Computed values

Mn6Si5 in Ibam by r2SCAN meta-GGA => average Bader charge of Mn 0.36 e, average Bader charge of Si -0.43 e
Bi4Sc5 in I4/m by r2SCAN+rVV10 => density of states at the Fermi level with spin-orbit coupling 0.49 per eV per atom
Ba2ThPuO6 in C2/m by r2SCAN+U => absolute value of the spin moment μ_S at the Pu site (SOC included) 3.40 Bohr magnetons, total spin magnetic moment with spin-orbit coupling 3.84 μB per formula unit
Al3NiCa in P21/m by r2SCAN meta-GGA => colour parameter L* 79, CIELAB a* (+ red, − green) -1, CIELAB b* 3, CIE 1976 a,b chroma 3
Ga2Ag5Ba in Immm by r2SCAN meta-GGA => real permittivity ε′ at 633 nm -14, dielectric loss factor ε″ at 633 nm wavelength 14
Sr6Ag3Ge5 in Cm by r2SCAN meta-GGA => worst-axis resistivity scaling figure of merit ρ_0 × λ 169 ×10⁻¹⁶ Ω m²
GaBe2CsCl6 in C2/c by r2SCAN+rVV10 => size of the Be NMR quadrupolar coupling C_Q 1.25 MHz, frequency of the uppermost Be NQR line 0.626 MHz, Ga-site V_zz -0.98 ×10²¹ V/m², EFG asymmetry parameter η at the Ga site 0.74, size of the Ga NMR quadrupolar coupling C_Q 4.04 MHz, frequency of the uppermost Ga NQR line 2.20 MHz
GdSeI in Pmmn by r2SCAN+rVV10 => electron effective mass m* (in-plane) 3.9 mₑ, electron effective mass m_n* (density of states) 9.1 mₑ, effective conduction band density of states (300 K) 6.8e+20 cm⁻³, energy separation to the next conduction band of the same spin 0.00 eV, effective mass of a hole (m*_h) 0.99 mₑ, in-plane hole effective mass 0.98 mₑ
Sr2Au5Al5 in Amm2 by r2SCAN meta-GGA (remark: metallic, and in good metals electrons carry most of the heat) => bulk/shear modulus ratio 2.20, longitudinal wave speed c_L 3.92 km s⁻¹, shear wave velocity 2.08 km s⁻¹, Debye velocity 2.33 km s⁻¹, Debye temperature θ_D 253 K, minimum lattice thermal conductivity κ_min 0.60 W m⁻¹ K⁻¹
CoFe4 in Fmmm by r2SCAN meta-GGA => heat of formation -0.1 eV/atom
Sn4IrCo in P4/mmm by r2SCAN meta-GGA => DOS at the Fermi level 0.40 per eV per atom
C14H13IN2O5 in Cc by r2SCAN+rVV10 => electron effective mass m_n* (density of states) 12 mₑ, effective conduction band density of states (300 K) 1.1e+21 cm⁻³, spacing of the two lowest CBs 0.02 eV, effective mass of a hole (m*_h) 11 mₑ, effective hole mass for density of states calculations 9.3 mₑ, N_v at 300 K 7.1e+20 cm⁻³
Pb6Ba2Li in Fm-3m by r2SCAN meta-GGA => cell volume per atom 32 Å³/atom
Ba2Ru2Ge2C in C2/m by HSE06 hybrid DFT => calculated bandgap energy 0.0 eV
YNb3Se6 in P63/mcm by r2SCAN meta-GGA => heat of formation -1.3 eV/atom
Ru5W2SiB2 in P4/mbm by r2SCAN meta-GGA => DOS at the Fermi level 0.37 per eV per atom